Simulation summary

Q: What does r2SCAN+rVV10 with HSE06 band edges give for Cu(001) on Pb-ended PbTiO3(100) (tetragonal perovskite structure)?
A: The electron barrier height is 1.17 eV.

Q: What does r2SCAN+rVV10 give for GaP(110) (F4̄3m) grown on Sb₂S₃(100) (Pnma)?
A: The interface separation energy is 0.35 J/m², the shortest nearest-neighbour distance across the interface is 2.47 angstrom and the interface dipole (ID) is 0.73 eV.

Q: What does HSE06 give for Ga in place of Si at the interface of SiO2 on Si(111), graded model (1.95×10¹⁴ per cm²) (remark: an idealized interface; this method failed its lab check)?
A: The segregation energy from bulk Si is -0.06 eV.

Q: What does r2SCAN with HSE06 band edges give for Ba on 4H-SiC(0001) (remark: this method failed its lab check)?
A: The electron barrier height is 1.09 eV and the hole barrier height is 2.05 eV.

Task: estimate the HSE06 result for TiGe₂(010)/Ge(001), Cl interstitial at the interface (1.24×10¹⁴/cm²) (remark: another sort of site lies lower; the contact is strongly strained; an idealized interface; the same calculation in r2SCAN failed its lab check).
Answer: segregation energy from bulk Ge -3.04 eV, E(solute at interface) − E(solute in bulk TiGe₂) -3.79 eV and partition energy in TiGe₂ relative to Ge 0.75 eV

Task: estimate the r2SCAN+rVV10 result for Al(001) on a rock salt-structured KBr(001) substrate (remark: this method failed a lab check: a work of adhesion's change between two substrates).
Answer: work of interfacial separation per unit area 0.23 J/m², min(W_sep, 2γ_metal) 0.23 J/m² and wetting angle 144 degrees

Q: What does r2SCAN+rVV10 give for TiO₂(110) (P4₂/mnm) grown on SrGa₂Te₄(010) (Cccm)?
A: The interface separation energy is 0.43 J/m², the shortest nearest-neighbour distance across the interface is 2.49 angstrom and the interface dipole (ID) is 0.95 eV.

Q: What does r2SCAN+rVV10 give for Fm-3m Pd(100) on Pnma Ca2GeO4(010) (remark: this method failed a lab check: work of separation)?
A: The interface separation energy is 1.01 J/m².

Task: estimate the r2SCAN+rVV10 with HSE06 band edges result for MgB₉N(0001) (R3̄m) contacted by PdCoO₂(0001) (R3̄m) (remark: this method failed a lab check: a barrier's change between two metals on one substrate).
Answer: electron barrier height 1.25 eV and hole barrier height 1.11 eV

Q: What does r2SCAN give for substitutional B on the Si site at the TiSi(001)/Si(111) interface (1.95×10¹⁴/cm²) (remark: another sort of site lies lower; the contact is strongly strained; a lone dopant may differ; an idealized interface; this method failed its lab check)?
A: The E(interstitial in TiSi bulk) − E(main interface site) is 0.30 eV and the ΔE (substituting for Si in bulk TiSi, relative to the main interface site) is 0.73 eV.

Task: estimate the r2SCAN+rVV10 result for Sr₃GaN₃(0001) (P6₃/m) grown on TeO₂(110) (P4₁2₁2).
Answer: interface separation energy 1.93 J/m², shortest nearest-neighbour distance across the interface 1.92 angstrom and interface dipole (ID) -0.62 eV

Task: estimate the r2SCAN+rVV10 result for C2/m Al2O3(100) on Im-3m Nb(110) (remark: an idealized interface; this method failed its lab check).
Answer: relaxed-ion interfacial 1/C -0.6 m²/F and extra SiO₂-equivalent thickness with electronic and lattice screening -0.2 angstrom

Q: What does r2SCAN+rVV10 give for CeO₂(111) (Fm3̄m) grown on Rb₂S₃(110) (Cmc2₁)?
A: The interface separation energy is 0.39 J/m², the shortest nearest-neighbour distance across the interface is 2.64 angstrom and the interface dipole (ID) is 1.06 eV.

Task: estimate the r2SCAN+rVV10 result for Sb(0001) on a scheelite-structured SrMoO₄(001) substrate.
Answer: separation between the metal and substrate slabs 2.75 angstrom

Q: What does r2SCAN with HSE06 band edges give for La/BAs(110) (remark: this method failed a lab check: a barrier's change between two contacts on one III–V crystal; this method failed a lab check: a barrier's change between two nitrides or other such compounds on Si or Ge)?
A: The electron barrier height is 1.44 eV and the hole barrier height is 0.32 eV.

Task: estimate the r2SCAN+rVV10 with HSE06 band edges result for Pbcn CaNb2O6(010) on P42/nmc ZrO2(001).
Answer: valence band lineup (CaNb₂O₆ measured from ZrO₂) -0.07 eV and conduction band lineup (CaNb₂O₆ measured from ZrO₂) -0.48 eV

Q: What does r2SCAN with HSE06 band edges give for PdTe/ZnO(0001̄) (remark: this method failed its lab check)?
A: The electron barrier height is 1.41 eV and the hole barrier height is 1.09 eV.

Task: estimate the r2SCAN with HSE06 band edges result for a-HfO₂ with a crystalline Pt₃Al metal gate, with 7 interfacial O atoms per nm² (remark: a learned potential made the glass; doubtful).
Answer: hole barrier height 1.992 eV

Task: estimate the r2SCAN+rVV10 with HSE06 band edges result for 1L Bi₂Se₃/VTe₂ (remark: this method failed a lab check: a barrier's change between two contacts, against spectra).
Answer: hole barrier height 1.367 eV

Q: What does r2SCAN give for S_Si substitutional defect at the Si(001)/C49-TiSi₂(010) interface (1.69×10¹⁴/cm²) (remark: a nearly equal site gives another shift; the contact is strongly strained; the reference site may not be converged; an idealized interface; this method failed its lab check)?
A: The segregation energy from bulk Si is -3.31 eV, the ΔE_seg from C49-TiSi₂ is -2.49 eV and the impurity energy difference between bulk C49-TiSi₂ and bulk Si, E(C49-TiSi₂) − E(Si) is -0.82 eV.

Task: estimate the r2SCAN+rVV10 result for P-3m1 Ni2In3(01-11) on I-42d CuInTe2(110).
Answer: shortest nearest-neighbour distance across the interface 2.48 angstrom and interface dipole (ID) -0.19 eV

Q: What does r2SCAN+rVV10 give for TiSi(001) (Pnma) grown on Cu₂CdGeS₄(010) (Pmn2₁)?
A: The shortest nearest-neighbour distance across the interface is 2.28 angstrom and the interface dipole (ID) is -1.12 eV.

Q: What does r2SCAN give for NiSi on AlN(10-10)?
A: The interfacial energy per unit area (γ_int) is 1.69 J/m².

Task: estimate the r2SCAN+rVV10 result for an AlGaAs₂(001) (P4̄m2) [zincblende (100)]/ZnSnP₂(100) (I4̄2d) stack, fit 2 (remark: not checked against measurements).
Answer: valence band lineup (AlGaAs₂ measured from ZnSnP₂) 0.01 eV and conduction band lineup (AlGaAs₂ measured from ZnSnP₂) 0.09 eV

Q: What does HSE06 with r2SCAN's spin-orbit shift give for the PtSeS/WTe₂ vdW heterojunction (remark: unreliable, as it has next to no gap)?
A: The calculated energy gap of WTe₂ is 1.139 eV and the calculated energy gap of PtSeS is 2.111 eV.

Task: estimate the r2SCAN+rVV10 result for Cu(111) on a CuAl2-structured Ni₂B(101) substrate.
Answer: work of interfacial separation per unit area 3.59 J/m², min(W_sep, 2γ_metal) 3.59 J/m², wetting angle 21 degrees and separation between the metal and substrate slabs 1.84 angstrom

Task: estimate the r2SCAN+rVV10 with HSE06 band edges result for 1L WSSe (S side down)/Mo(100) (remark: this method failed a lab check: a barrier's change between two contacts, against spectra).
Answer: electron barrier height 0.535 eV and hole barrier height 1.395 eV

Task: estimate the r2SCAN+rVV10 result for R-3m Ti8C5(01-12) on I-42d CdSnAs2(100) (remark: this method failed a lab check: work of separation).
Answer: interface separation energy 2.14 J/m²

Q: What does r2SCAN+rVV10 with HSE06 band edges give for Pm-3m FeNi3(100) on Fm-3m LiCl(100) (remark: this method failed a lab check: a barrier's change between two metals on one substrate)?
A: The electron barrier height is 3.49 eV and the hole barrier height is 4.40 eV.

Task: estimate the HSE06 result for substitutional S on the Si site at the TiSi(001)/Si(111) interface (1.95×10¹⁴/cm²) (remark: the contact is strongly strained; a lone dopant may differ; an idealized interface; the same calculation in r2SCAN failed its lab check).
Answer: energy change on moving the impurity from the main interface site to a substitutional site in the silicon interior 1.69 eV, E_rel (substitutional, Si atomic layer 3, main interface site = 0) 1.87 eV, energy on the Si site in the first atomic layer of TiSi relative to the main interface site 0.00 eV and ΔE (substituting for Si in bulk TiSi, relative to the main interface site) 1.09 eV

Q: What does r2SCAN+rVV10 with HSE06 band edges give for a Mg₂Sn(111) (Fm3̄m)/Nb₂O₅(100) (C2/c) stack?
A: The valence band lineup (Mg₂Sn measured from Nb₂O₅) is 4.17 eV and the conduction band lineup (Mg₂Sn measured from Nb₂O₅) is 0.11 eV.

Q: What does r2SCAN with HSE06 band edges give for Bi on InGaP2(110) (remark: this method failed a lab check: a barrier's change between two contacts on one III–V crystal; this method failed a lab check: a barrier's change between two nitrides or other such compounds on Si or Ge)?
A: The electron barrier height is 0.87 eV and the hole barrier height is 0.86 eV.